Calculations on CaLuGaO4 in #62 with r2SCAN yield an electron density-of-states effective mass of 0.42 m₀, an effective density of states for electrons at T = 300 K of 6.8e+18 per cm³, a splitting between the lowest and second-lowest conduction bands of 1.15 eV, a hole mass of 2.3 m₀, an effective hole mass for density of states calculations of 2.4 m₀ and a valence band effective density of states Nv at 300 K of 9.3e+19 per cm³. Calculations on Li6Pd2O7 in #2 with r2SCAN yield an electron density-of-states effective mass of 7.1 m₀, an effective density of states for electrons at T = 300 K of 4.8e+20 per cm³, a splitting between the lowest and second-lowest conduction bands of 0.64 eV, a hole mass of 2.8 m₀, an effective hole mass for density of states calculations of 3.0 m₀ and a valence band effective density of states Nv at 300 K of 1.3e+20 per cm³.